Simulation summary

gallium nitride (GaN), F_N–Li_Ga, charge +1, spin 1/2, about Cs symmetry, nucleus: F with 1 Li at 2.07 Å and 3 Ga at 2.13 to 2.26 Å, part of the defect, 3.42 Å from the atom with the most spin by HSE06 hybrid DFT (remark: in a test radical the isotropic part was over 25% off the all-electron value) => isotropic ¹⁹F hyperfine coupling constant -2.92 MHz, anisotropic ¹⁹F hyperfine constant b (A∥ = a + 2b) 3.63 MHz
θ-Al2O3 (C2/m), F on O's site next to Mg on Al's site, charge -1, spin 1/2, on the O site with 3 Al at a mean 1.83 Å and the Al site with 6 O at a mean 1.93 Å, about C1 symmetry, nucleus: F with 2 Al at 1.85 to 1.89 Å and 1 Mg at 2.14 Å, part of the defect, 1.89 Å from the atom with the most spin by PBEsol on HSE06 geometries (remark: this charge is never the stable one; in a test radical the isotropic part was over 25% off the all-electron value) => isotropic ¹⁹F hyperfine coupling constant 1077 MHz, anisotropic ¹⁹F hyperfine constant b (A∥ = a + 2b) 43.0 MHz
monoclinic hafnia (P2₁/c), F_O–Nb_Hf, charge +1, spin 1/2, on the O site with 3 Hf at a mean 2.08 Å, about C1 symmetry, nucleus: F with 2 Hf at 2.13 to 2.25 Å and 1 Nb at 2.22 Å, part of the defect, 2.22 Å from the atom with the most spin by HSE06 hybrid DFT (remark: in a test radical the isotropic part was over 25% off the all-electron value) => isotropic ¹⁹F hyperfine coupling constant 5.91 MHz, anisotropic ¹⁹F hyperfine constant b (A∥ = a + 2b) 22.7 MHz